DFT results

compound & system & theory & remark & result \\
\hline
adsorbed BCl$_3$ on bare Nb(110) & non-dissociative adsorption, θ = 0.81 nm⁻² & r²SCAN+rVV10 & at best metastable, as a reacted form is lower in r2SCAN+rVV10 & surface preparation energy (distortion to the adsorption geometry) 0.32 eV; adsorbate distortion energy 2.03 eV; adsorbate-slab interaction energy, excluding deformation energies -4.89 eV; non-local dispersion part of the adsorption energy -0.43 eV; ΔZPE of adsorption -0.01 eV; highest-frequency harmonic mode of the adsorbate 564 cm^-1 \\
amorphous HfO2 with 6.7 OH per nm² & adsorbed product of the step O-H* + Ta(NtBu)(NEt2)3 → O-Ta(NtBu)(NEt2)2* + HNEt2, coverage 0.84 per nm² & r²SCAN on r²SCAN+rVV10 geometries & one small patch, and a learned potential made the glass; the product may have lower forms & ΔVL on adsorption with respect to the adsorbate-free substrate 0.02 eV \\